Simulation summary

Calculations on Si₄GeSn₃ in Cm (ε_[100] = -1%, uniaxial) with PBEsol yield a volume per atom of 25.2 Å³/atom.

Calculations on orthorhombic InS with PBEsol yield a static dielectric constant ε0 of 18.5.

When unstrained Ba3N (P63/mcm) is measured, a = 7.642, c = 7.05 Å (293 K). Calculations on Ba3N in P63/mcm (-0.5% uniaxial strain along [0001]) with PBE yield an a-axis lattice constant of 7.714 Å, a lattice parameter c of 7.021 Å, a density ρ of 3.910 g/cm3, an average distance from each atom to its closest neighbor of 2.732 Å, a minimum first-shell distance around Ba of 2.732 Å and a maximum first-shell bond length around barium of 2.732 Å.

With PET-OMat-S (machine-learned potential), we obtain for CdZnS2 in R3m (-1% biaxial strain in the (10-10) plane) a volume per atom of 22.8 Å³/atom.

With WC, we obtain for marcasite-type RuAs₂ (ε_[010] = +0.5%, uniaxial) a strain energy per atom of 0.459 meV atom⁻¹ and an applied uniaxial stress (σ > 0 for tension) of 1.739 GPa.

Calculations on MgZn₅STe₅ in P3m1 with PBEsol yield a C13 of 29.64 GPa, a C33 of 98.59 GPa, a C44 of 15.41 GPa, an isotropic Poisson ratio (VRH) of 0.322, a longitudinal acoustic velocity (polycrystalline average) of 3.828 km s⁻¹ and a shear sound speed (polycrystalline) of 1.962 km s⁻¹.

With PET-OMat-S (machine-learned potential), we obtain for wurtzite SiGe in P63mc (-1.6% biaxial strain in the (0001) plane) a volume per atom of 21.4 Å³/atom.

With r2SCAN, we obtain for MgZnO₂ in R3̄m (ε_[0001] = -2.25%, uniaxial) (remark: without LO-TO splitting) a highest optical phonon frequency at Γ of 566 1/cm.

Calculations on GeSiO₄ in P4̄2₁m with PBE yield an a-axis lattice constant of 4.356 Å, a lattice parameter c of 5.606 Å, a density ρ of 5.142 g/cm3 and an average distance from each atom to its closest neighbor of 1.803 Å.

Calculations on MgCuPBr in P4/mmm with PBE yield a density of states N(E) averaged over approximately EF ± 0.2 eV of 0.624 states/eV per atom and a mean Fermi velocity ⟨vF⟩ of 4.125 10⁵ m/s.

Calculations on HfSiC₂ in P6₃mc with PBEsol yield a volume per atom of 13.0 Å³/atom.

With PBE, we obtain for Sn3Si5 in Pm (remark: without LO-TO splitting) a highest optical phonon frequency at Γ of 445 1/cm.

With PBEsol, we obtain for CsRbGa₆ in Cm a ΔEf of -0.18 eV per atom.

Calculations on V₂Sn₂S₇Se in P3m1 (ε_[112̄0] = -1%, uniaxial) with PBE+D3(BJ) yield a total magnetic moment per atom of 0.17 μB/atom.

Calculations on C₂GeSi₅ in Cmm2 with PBE yield a volume per atom of 15.3 Å³/atom.

With HSE06, we obtain for H2TaNbO6 in R-3 a calculated band gap of 3.40 eV.